Computed values

r²SCAN gives LaNi2Al2 in Fddd, No. 70 a reflectivity (450 nm) of 48 %, a reflectivity (550 nm) of 48 %, a reflectivity (633 nm) of 52 % and a reflectivity (650 nm) of 54 %. r²SCAN gives Ba5SnGe2 in I4/mcm, No. 140 a reflectivity (450 nm) of 37 %, a reflectivity (550 nm) of 46 %, a reflectivity (633 nm) of 43 % and a reflectivity (650 nm) of 43 %. r²SCAN+rVV10 predicts that KNiAs in C2/m, No. 12 has a reflectivity (450 nm) of 28 %, a reflectivity (550 nm) of 39 %, a reflectivity (633 nm) of 38 % and a reflectivity (650 nm) of 38 %. r²SCAN predicts that UPd2Si2 in I4/mmm, No. 139 has a reflectivity (450 nm) of 46 %, a reflectivity (550 nm) of 48 %, a reflectivity (633 nm) of 54 % and a reflectivity (650 nm) of 55 %. r²SCAN predicts that BaPd4Si12 in Im-3, No. 204 has a reflectivity (450 nm) of 55 %, a reflectivity (550 nm) of 57 %, a reflectivity (633 nm) of 54 % and a reflectivity (650 nm) of 53 %. r²SCAN predicts that CaAg2Ga5 in Immm has a reflectivity (450 nm) of 70 %, a reflectivity (550 nm) of 72 %, a reflectivity (633 nm) of 71 % and a reflectivity (650 nm) of 71 %. r²SCAN predicts that Mg2Sn3 in Imma has a reflectivity (450 nm) of 54 %, a reflectivity (550 nm) of 87 %, a reflectivity (633 nm) of 91 % and a reflectivity (650 nm) of 91 %. r²SCAN gives KPuN2 in R-3m, No. 166 a reflectivity (450 nm) of 26 %, a reflectivity (550 nm) of 18 %, a reflectivity (633 nm) of 16 % and a reflectivity (650 nm) of 16 %. r²SCAN gives ordered Ba0.5Sr0.5PdIn in P-3m1, No. 164 a reflectivity (450 nm) of 40 %, a reflectivity (550 nm) of 65 %, a reflectivity (633 nm) of 66 % and a reflectivity (650 nm) of 66 %. r²SCAN gives Zr3AgC in Cmcm a reflectivity (450 nm) of 40 %, a reflectivity (550 nm) of 46 %, a reflectivity (633 nm) of 55 % and a reflectivity (650 nm) of 55 %. r²SCAN predicts that CaNiAgGe in P4/nmm, No. 129 has a reflectivity (450 nm) of 46 %, a reflectivity (550 nm) of 55 %, a reflectivity (633 nm) of 59 % and a reflectivity (650 nm) of 59 %. r²SCAN gives Sn in P63/mmc, No. 194 a reflectivity (450 nm) of 89 %, a reflectivity (550 nm) of 88 %, a reflectivity (633 nm) of 86 % and a reflectivity (650 nm) of 86 %. r²SCAN gives TaRu in Cmmm, No. 65 a reflectivity (450 nm) of 54 %, a reflectivity (550 nm) of 53 %, a reflectivity (633 nm) of 54 % and a reflectivity (650 nm) of 54 %. r²SCAN predicts that Sc2Pt2CuZn in Ibam, No. 72 has a reflectivity (450 nm) of 52 %, a reflectivity (550 nm) of 56 %, a reflectivity (633 nm) of 56 % and a reflectivity (650 nm) of 56 %. r²SCAN+rVV10 gives Y6PTe5 in C2/m, No. 12 a reflectivity (450 nm) of 19 %, a reflectivity (550 nm) of 19 %, a reflectivity (633 nm) of 29 % and a reflectivity (650 nm) of 32 %. r²SCAN predicts that FeNi2Zn in I4/mmm, No. 139 has a reflectivity (450 nm) of 65 %, a reflectivity (550 nm) of 63 %, a reflectivity (633 nm) of 61 % and a reflectivity (650 nm) of 60 %.